Computed values

InGaAsSb (Pmm2); BLYP; calculated band gap 0.00 eV
In2Ga4ScAlSe12 (P1), -1.5% biaxial strain in the (010) plane; GLLB-SC; calculated band gap 1.39 eV
tetragonal BaTiO3 (P4mm), +2.4% uniaxial strain along [110], other dimensions held; HSEsol; calculated band gap 3.14 eV [expt.: BaTiO3 (P4mm): band gap = 3.3 eV (n-type)]
orthorhombic Si8Ta3Ti (C222); DFT-LDA; calculated band gap 0.00 eV
beta-O7Si2Y2 (C2/m), biaxially strained by +0.75% in the (100) plane; HSE06@PBE; calculated band gap 6.68 eV
PtS2Se2Sn, freestanding sheet, -1.2% in-plane biaxial strain; HSEsol; calculated band gap 1.59 eV
gamma-CuBr (F-43m), +1% biaxial strain in the (111) plane; r2SCAN meta-GGA; calculated band gap 0.87 eV [expt.: unstrained CuBr (F-43m): band gap = 3.08 eV (direct)]
monoclinic HfO4Ti (Pc), biaxially strained by -1.5% in the (010) plane; DFT (PBEsol); calculated band gap 3.24 eV [expt.: HfO4Ti (orthorhombic, Pbcn): optical gap = 3.42 eV (film, annealed, indirect allowed transition, XPS Hf:Ti 0.38:0.62, optical absorption)]
tetragonal Al2PtRh (P4/mmm); RPBE; calculated band gap 0.00 eV
rhombohedral C2HfSi (R3m); PBE0; calculated band gap 2.68 eV
RbCdF3 (Pm-3m), on the lattice of RbMnF3; HSEsol; calculated band gap 5.17 eV
MgO (Fm-3m); HSE06 hybrid DFT; calculated band gap 6.59 eV [expt.: band gap = 7.7 eV (direct, optical)]
rhombohedral Br7Ga4 (R-3m), +1.5% biaxial strain parallel to (0001), zero out-of-plane strain; DFT-LDA; calculated band gap 1.95 eV
monoclinic CdH2O4Sn (Pm); HSE06@PBE; calculated band gap 2.76 eV
monoclinic Ge2N4Si (Pm), +1.2% shear, axes [001] and [010]; HSE06@PBE; calculated band gap 4.39 eV
tetragonal F2HK, uniaxial [110] strain of +1.5%; HSE06+D3(BJ); calculated band gap 9.32 eV